First-principles data

Ga3 P1 Sb2 (space group P3m1) by DFT-r2SCAN => length of lattice vector a 4.183 Å, cell parameter along the c axis 10.26 Å, mass density 5.168 g cm⁻³, mean nearest-neighbour (NN) spacing 2.504 Å
ordered Al₁.₅Ga₀.₅O₃ (space group Pc) by DFT-r2SCAN => length of lattice vector a 4.845 Å, lattice constant b 4.978 Å, cell parameter along the c axis 8.585 Å, mass density 4.781 g cm⁻³, mean nearest-neighbour (NN) spacing 1.872 Å, conventional unit cell angle β 124.2 °